Computed values

B3-type GaN with cation-site occupancies of 4.17% Be and 4.17% Ti, zero external stress, random alloy modelled by one Ga44Be2Ti2N48 SQS by r2SCAN+rVV10 => effective coordination of N atoms 4.0, d_mean(N), bond length 1.936 angstrom
P42/nmc tetragonal polymorph of ZrO2 with 3.12% of the anion sites substituted by N and 3.12% by Cl, relaxed lattice, Zr32O60N2Cl2 simulation cell by r2SCAN+rVV10 (remark: the tetragonal cell is distorted, and is tetragonal only on average) => effective coordination of N atoms 3.8, d_mean(N), bond length 2.120 angstrom
layered hexagonal (held flat) AlN with Mg on 25% of the cation sites and Hf on 25% of the cation sites, with the dopants filling whole columns along c, relaxed lattice, Al24Mg12Hf12N48 simulation cell by r2SCAN+rVV10 => effective coordination of N atoms 4.4, d_mean(N), bond length 2.025 angstrom
cubic rocksalt (B1) AlN with boron and lutetium substituting 16.7% and 16.7% of the cations, respectively, zero external stress, random alloy modelled by one Al32B8Lu8N48 SQS by r2SCAN+rVV10 => effective coordination of N atoms 3.1, d_mean(N), bond length 1.784 angstrom